Simulation summary

Formula & System & Theory & Remark & Result \\
\hline
clean (001) surface of C54-TiSi2 & reaction HfCp(NMe2)3 → Hf(NMe2)3* + C5H5* (HfCp(NMe2)3 = (cyclopentadienyl)tris(dimethylamido)hafnium), 1.57 nm² supercell & r2SCAN+rVV10 & the slab has a lower form & Bader charge of the reacting Ti atom at the transition state 1.36 e; Bader charge of the reacting Si atom at the transition state -0.81 e; Bader charge of the reacting Hf atom at the transition state 2.09 e \\
gaseous GaMe(OAc) & name: (acetato)(methyl)gallium & PBE0-D3(BJ)//ωB97X-D3(BJ) & not checked against measurements & vertical ionization energy 7.59 eV; adiabatic ionization energy 6.34 eV; vertical electron affinity 0.81 eV; adiabatic electron affinity 1.41 eV; anion vertical detachment energy 2.00 eV \\
(10-10) surface of fluorinated wurtzite-type ZnO, 11.9 F atoms/nm² & reaction Zn(NMe2)* + F* + HNMe2(g) → Zn(NMe2)2* + HF(g) at a top Zn atom (originally bonded to 4 F and 1 O), 1.34 nm² surface cell & RPBE//r2SCAN+rVV10 & not checked against measurements; the last uptake includes an O atom's return to its site; the surface is metastable, as it has a lower form & reaction energy of the ligand's uptake 0.45 eV \\
gas-phase dissociation AlH2(SMe) → AlH(SMe) + H & - & PBE0-D3(BJ)//ωB97X-D3(BJ) & not checked against measurements & bond dissociation energy at 0 K 3.35 eV \\
SiO2/Si0.5Ge0.5(001) stack (unstrained substrate) & Ge atom (bonded to 2 Si at 2.39 to 2.46 Å and 1 Ge at 2.53 Å; 0.0 Å from the defect's centre; 0.3 Å into the Si0.5Ge0.5 from the interface) at a Ge dangling bond (backed by two Si and one Ge) (charge -1; 0.3 Å into the Si0.5Ge0.5 from the interface) in a stack & r2SCAN ΔSCF on HSE06 geometries & atoms' shifts narrowly missed their lab check; one small model of the interface; the alloy is an ordered stand-in & core-level Ge 2p binding-energy shift (relative to the mean line inside the Si0.5Ge0.5 without the defect) -1.24 eV \\
gas-phase reaction cyclo[CH(SiH3)CHCHCHCH] → cyclo[C(SiH3)CHCHCHCH] + H & - & r2SCAN-D4//PBE0-D3(BJ) & not checked against measurements & reaction enthalpy at 298 K 333.9 kJ/mol \\
amorphous HfO2 with 6.7 OH per nm² & reaction O-H* + Hf(NMe2)4 → O-Hf(NMe2)3* + HNMe2 (Hf(NMe2)4 = tetrakis(dimethylamido)hafnium) at a full inhibitor layer of 1,3-dimethylimidazol-2-ylidene (bound by IMe + H* → C5H9N2*; 0.8 per nm²), 1.19 nm² cell, gas at 10 Pa & transition-state theory on ωB97M-V//r2SCAN+rVV10 & not checked against measurements; crowded by its periodic images; one patch of a glass that a learned potential made; with estimated vibrations & log10 of the net rate per site in s⁻¹, ignoring competing reactions (150 °C) 4.1; log10 of the net rate per site in s⁻¹, ignoring competing reactions (250 °C) 4.1; log10 of the net rate per site in s⁻¹, ignoring competing reactions (350 °C) 4.0 \\
α-cristobalite SiO2(101) with 4.9 single silanols per nm² & C atom (in C7H20HfN3; bonded to 2 H, N and C; one of 2 alike) of the adsorbed product of the step O-Hf(NEtMe)3* + MeNH2 → O-Hf(NHMe)(NEtMe)2* + HNEtMe (earlier: Hf(NEtMe)4 binds at O-H and loses NEtMe as HNEtMe), coverage 0.61 per nm² & r2SCAN ΔSCF on r2SCAN+rVV10 geometries & not checked against measurements; the product may have lower forms & core-level C 1s binding-energy shift (relative to C bonded to 2 H, N and C in gaseous Hf(NEtMe)4) -0.19 eV; initial-state part of the C 1s shift (relative to C bonded to 2 H, N and C in gaseous Hf(NEtMe)4) 0.42 eV; final-state (screening) part of the C 1s shift (relative to C bonded to 2 H, N and C in gaseous Hf(NEtMe)4) -0.61 eV \\
the aqueous cleavage of the Si-O bond of Si(OSiH3)(OH)2-OSiH3 (a cluster model of SiO2) by HO2⁻ (keeping its O-O bond) & 3 further explicit waters, etchant at 1 mol/L, associative path & PBE0-D3(BJ)/SMD//B3LYP-D4 & this method missed its lab check & Gibbs energy of the reactant complex relative to the separated reactants (25 °C) -21.0 kJ/mol; Gibbs energy of the first transition state relative to the separated reactants (Si-O forms, 25 °C) 31.0 kJ/mol; Gibbs energy of the intermediate relative to the separated reactants (adduct, 25 °C) 8.7 kJ/mol; Gibbs energy of the second transition state relative to the separated reactants (Si-O breaks, 25 °C) 54.0 kJ/mol; Gibbs energy of the product complex relative to the separated reactants (25 °C) 3.5 kJ/mol \\
HCHO* → HCO* + H* on the Al-terminated Al3Ta(110) surface & - & RPBE//rev-vdW-DF2 & not checked against measurements & reaction energy (each species adsorbed separately) 0.88 eV \\
elementary step CH3CH(CH3)NC(CH3)NC(CH2)CH3* + O* → CH3CH(CH2)NC(CH3)NC(CH2)CH3* + OH* on Cu(111) & - & optB88-vdW//rev-vdW-DF2 & not checked against measurements & reaction energy (each species adsorbed separately) 0.19 eV \\
reaction Ir(CH2CHCH2)3(g) + 3/2 chd(g) → Ir(s) + 3/2 C6H6(g) + 3 CH3CHCH2(g) & chd: 1,3-cyclohexadiene & optB88-vdW//rev-vdW-DF2 & this method missed its lab check, putting depositions too far uphill & electronic reaction energy -2.62 eV; reaction free energy with each gas at 1 bar (200 °C) -4.41 eV; reaction free energy with each gas at 1 bar (300 °C) -4.77 eV; reaction free energy with each gas at 1 bar (400 °C) -5.12 eV \\
the gas-phase dissociative electron attachment e⁻ + ZrCpCl → ZrCl⁻ + Cp & - & r2SCAN-D4//ωB97X-D3(BJ) & not checked against measurements & thermochemical threshold energy at 0 K 3.85 eV \\
bare Ru(0001) & reaction [C6H6N]* + RuCpEt(CO)2 → [C6H6N]Ru(C5H5)Et(CO)* + CO (RuCpEt(CO)2 = dicarbonyl(cyclopentadienyl)(ethyl)ruthenium) at a full inhibitor layer of aniline (bound by aniline → C6H6N* + ½ H2; 1.9 per nm²), 1.57 nm² cell, gas at 10 Pa & transition-state theory on optB88-vdW//r2SCAN+rVV10 & not checked against measurements; with estimated vibrations & log10 of the net rate per site in s⁻¹, ignoring competing reactions (150 °C) -11.9; log10 of the net rate per site in s⁻¹, ignoring competing reactions (250 °C) -8.8; log10 of the net rate per site in s⁻¹, ignoring competing reactions (350 °C) -7.8 \\
gaseous Ni(CO)3(N2) & name: tricarbonyl(dinitrogen)nickel & r2SCAN-D4//ωB97X-D3(BJ) & not checked against measurements; the double hybrid and the other functionals disagree & vertical ionization energy 8.78 eV; adiabatic ionization energy 8.60 eV \\
gas-phase dissociative electron attachment e⁻ + c-C2H4O → C2H3O (SMILES [CH]1CO1) + H⁻ & parent molecule: ethylene oxide & B2GP-PLYP-D3(BJ)//ωB97X-D3(BJ) & not checked against measurements & thermochemical threshold energy at 0 K 3.82 eV \\